DFT results

Crystal  Case  Method  Nearest-neighbor distance from adsorbate Ru to surface Ru [Å]  Shortest C–Ru bond length between adsorbate and surface [Å]  Shortest O–Ru bond length between adsorbate and surface [Å]  Shortest H–Ru bond length between adsorbate and surface [Å]  d_max(C-C) within the adsorbate [Å]  Largest Ru-O bond length inside the adsorbate [Å]
Ru(CH3C(O)CHC(CH2)O)(acac)(CO)2 adsorbed on Ru(0001)  acac: acetylacetonate  rev-vdW-DF2  2.55  2.00  2.07  2.00  1.51  2.22